DFT results

formula, symmetry, case, theory, remark, result
PtPd3Al3Si, #146, "Ga_Pt, 1/4 substitution", r2SCAN, -, density of electronic states g(E) within roughly 0.4 eV on either side of the Fermi level 0.258 states/eV per atom
Au5Sn, R32, "Pt substituting for Sn, 12.5% Pt", r2SCAN, doubtful, density of electronic states g(E) within roughly 0.4 eV on either side of the Fermi level 0.305 states/eV per atom
Fe3Ni, #10, -, r2SCAN, -, density of electronic states g(E) within roughly 0.4 eV on either side of the Fermi level 0.654 states/eV per atom; degree of spin polarisation around E_F -59.21 %; largest local spin magnetic moment μ_spin 2.861 Bohr magnetons
Mg5Pd2Cu, Pbam, "Al substituting for Mg (13-fold site), 1 in 20", HISS, -, density of electronic states g(E) within roughly 0.4 eV on either side of the Fermi level 0.276 states/eV per atom
Nb5Te4, #87, "Cd_Nb (12-fold site), 1/15 substitution", rMS-RPBEl, -, density of electronic states g(E) within roughly 0.4 eV on either side of the Fermi level 0.664 states/eV per atom
TaIrSi, Pnma, -, optB88-vdW, -, density of electronic states g(E) within roughly 0.4 eV on either side of the Fermi level 0.320 states/eV per atom
TiMo7, #123, "V_Ti (q = 0), 32-atom supercell", HSE12s, -, density of electronic states g(E) within roughly 0.4 eV on either side of the Fermi level 0.545 states/eV per atom
Y2IrPt3Al4, #115, "Ga_Al (site 1 of 3), 1/16 substitution", r2SCAN+SOC, -, density of electronic states g(E) within roughly 0.4 eV on either side of the Fermi level 0.489 states/eV per atom
NaBaNb2O6, #123, -, r2SCAN, -, density of electronic states g(E) within roughly 0.4 eV on either side of the Fermi level 0.178 states/eV per atom
Ta2V3Mo, #166, "N_i (q = 0), 24-atom supercell", r2SCAN-L, -, density of electronic states g(E) within roughly 0.4 eV on either side of the Fermi level 0.593 states/eV per atom
SnPt11Al4, #6, far configuration, PBEsol, -, density of electronic states g(E) within roughly 0.4 eV on either side of the Fermi level 0.240 states/eV per atom
HfZr5TiN7, #8, "C_N (site 6 of 7), 1/21 substitution", PBEsol, -, density of electronic states g(E) within roughly 0.4 eV on either side of the Fermi level 0.329 states/eV per atom
Sc10Ga3Bi3, P-62m, "neutral Bi interstitial, 32-atom cell", r2SCAN, -, density of electronic states g(E) within roughly 0.4 eV on either side of the Fermi level 0.766 states/eV per atom
TiCo2NiSi2, Pmn21, -, HISS, -, density of electronic states g(E) within roughly 0.4 eV on either side of the Fermi level 0.381 states/eV per atom
Tl2CuNiF6, P4/mmm, "Zn substituting for Tl, 1 in 6", HSE03, not the ground state, density of electronic states g(E) within roughly 0.4 eV on either side of the Fermi level 0.068 states/eV per atom; degree of spin polarisation around E_F -100 %; total magnetic moment per cell 8 Bohr magnetons; largest local spin magnetic moment μ_spin 1.806 Bohr magnetons
HfPd9Sn2, #123, "Zn_Sn, 1/4 substitution", HISS, -, density of electronic states g(E) within roughly 0.4 eV on either side of the Fermi level 0.189 states/eV per atom